With DFT-r2SCAN, we obtain for Sc3Hf3N5 (space group C2/m) a plasma energy in r2SCAN of 4.31 eV, a resistivity at 300 K of a square wire 8 nm wide in r2SCAN of 31.6 μΩ cm, a phonon-limited resistivity at 77 K by Ziman's formula in r2SCAN of 1.84 μΩ cm, a Drude lifetime of the electrons at 300 K in r2SCAN of 11.3 fs, a rise of the phonon-limited resistivity with temperature at 300 K of 0.458 % per K and a ratio of the highest to the lowest resistivity by direction in r2SCAN of 2.21.

With DFT-r2SCAN, we obtain for Au3In2Ga (space group Cmcm) a plasma energy in r2SCAN of 6.91 eV, a resistivity at 300 K of a square wire 8 nm wide in r2SCAN of 29.5 μΩ cm, a phonon-limited resistivity at 77 K by Ziman's formula of 3.76 μΩ cm, a Drude lifetime of the electrons at 300 K in r2SCAN of 6.2 fs, a rise of the phonon-limited resistivity with temperature at 300 K in r2SCAN of 0.340 % per K and a ratio of the highest to the lowest resistivity by direction in r2SCAN of 1.17.

With DFT-r2SCAN, we obtain for Sc6Te2S (space group P21/c) a plasma energy in r2SCAN of 1.64 eV, a resistivity at 300 K of a square wire 8 nm wide in r2SCAN of 219.3 μΩ cm, a phonon-limited resistivity at 77 K by Ziman's formula in r2SCAN of 36.47 μΩ cm, a Drude lifetime of the electrons at 300 K of 9.2 fs, a rise of the phonon-limited resistivity with temperature at 300 K in r2SCAN of 0.354 % per K and a ratio of the highest to the lowest resistivity by direction in r2SCAN of 1.33.

With the bands' velocities (r2SCAN, with PBEsol's spin-orbit correction), we obtain for NaSn4Te5 (space group Immm) a plasma energy in r2SCAN of 2.74 eV.